Calculated properties

Q: What does r2SCAN meta-GGA give for CuCrHfSe4 (space group Imma, No. 74)?
A: The compression modulus is 77 GPa.

Task: estimate the r2SCAN meta-GGA result for BaCuF5 (space group Immm, No. 71).
Answer: single-crystal elastic constant C11 87.0 GPa, single-crystal elastic constant C12 39.3 GPa, single-crystal elastic constant C13 28.3 GPa, single-crystal elastic constant C22 144 GPa, single-crystal elastic constant C23 23.5 GPa and single-crystal elastic constant C33 82.9 GPa

Q: What does r2SCAN+U give for MgNiCo3O8 (space group R-3m, No. 166)?
A: The electric field gradient V_zz at Mg is 0.75 ×10²¹ V/m², the asymmetry parameter of the electric field gradient at Mg is 0.00, the magnitude of the Mg quadrupole coupling constant is 3.59 MHz, the maximum magnesium nuclear quadrupole resonance (NQR) frequency is 1.08 MHz, the electric field gradient V_zz at Ni is -1.24 ×10²¹ V/m² and the asymmetry parameter of the electric field gradient at Ni is 0.00.

Task: estimate the r2SCAN meta-GGA result for HfNbFe2 (space group Fm-3m, No. 225).
Answer: absorption cross section per particle volume (C_abs/V) for a small sphere immersed in water, 400 to 700 nm 11 μm²/μm³ and absorption cross section per particle volume (C_abs/V) for a small sphere immersed in water, 700 to 1350 nm 4.4 μm²/μm³

Task: estimate the r2SCAN+rVV10 result for FeZr6Cl15 (space group Im-3m, No. 229).
Answer: electric field gradient V_zz at Fe 12.9 ×10²¹ V/m², asymmetry parameter of the electric field gradient at Fe 0.00, electric field gradient V_zz at Zr -5.83 ×10²¹ V/m², asymmetry parameter of the electric field gradient at Zr 0.09, magnitude of the Zr quadrupole coupling constant 24.8 MHz and maximum zirconium nuclear quadrupole resonance (NQR) frequency 7.43 MHz

Task: estimate the HSE06 hybrid DFT result for Co4Si (space group P-1).
Answer: computed band gap E_g 0.0 eV

Q: What does r2SCAN+U give for SrFe3O(PO4)3 (space group P21/m, No. 11)?
A: The ⟨q_Bader⟩(Sr) is 1.70 e, the ⟨q_Bader⟩(Fe) is 2.01 e, the ⟨q_Bader⟩(P) is 3.89 e and the ⟨q_Bader⟩(O) is -1.49 e.

Q: What does r2SCAN + SOC give for K2MoO2S2 (potassium dioxodithiomolybdate) (space group C2/c, No. 15)?
A: The spin splitting of the valence band is 0.00 meV, the linear spin-splitting coefficient for holes is 0.00 eV Å, the energy separation of the spin-split conduction bands is 0.00 meV and the k-linear conduction-band spin-splitting coefficient is 0.00 eV Å.

Q: What does r2SCAN meta-GGA give for Zr6PtO (space group P-1, No. 2)?
A: The Zr 4d partial density of states at the Fermi level per eV per Zr atom is 0.97, the Pt 5d partial density of states at the Fermi level per eV per Pt atom is 0.49 and the O 2p partial density of states at the Fermi level per eV per O atom is 0.037.

Task: estimate the r2SCAN meta-GGA result for Sc2ZrCu (space group P4/mmm, No. 123).
Answer: ⟨q_Bader⟩(Sc) 1.27 e, ⟨q_Bader⟩(Zr) -0.90 e and ⟨q_Bader⟩(Cu) -1.64 e

Task: estimate the r2SCAN shifted to the HSE06 gap + SOC result for KHgTlSe (space group F-43m, No. 216).
Answer: refractive index n (λ → ∞) 3.39, optical dielectric constant 11.5, real part of the complex refractive index at 589 nm 4.64, photon energy hν at the 1 per micron onset of direct absorption 1.25 eV, computed absorption onset relative to the band gap 0.00 eV and photon energy hν at the 10 per micron onset of direct absorption 1.81 eV

Q: What does r2SCAN meta-GGA give for LaMgTl (space group P-62m)?
A: The Tl 6p orbital occupancy per atom is 2.9 and the thallium 6p band centre (filled states only, Fermi level at zero) is -1.65 eV.